## the third intermediate in the aqueous oxidation of the Ge-Te bond of GeH2(OH)-TeGeH3 (a cluster model of GeTe) by H2O2, 3 further explicit waters, etchant at 1 mol/L, multistep oxidation; at this point: with the bond whole after the oxidant has split
ωB97M-V/SMD//B3LYP-D4 results
Wiberg bond order between the central Ge and the leaving Te: 0.75
IAO partial charge of the central Ge: 0.81 e
net atomic charge of the leaving Te from IAO population analysis: 0.83 e

## the second transition state in the aqueous oxidation of the Ge-Te bond of GeH2(OH)-TeGeH3 (a cluster model of GeTe) by H2O2, 3 further explicit waters, etchant at 1 mol/L, multistep oxidation; at this point: 2 H transfers
ωB97M-V/SMD//B3LYP-D4 results
Wiberg bond order between the central Ge and the leaving Te: 0.82
IAO partial charge of the central Ge: 0.81 e
net atomic charge of the leaving Te from IAO population analysis: 0.86 e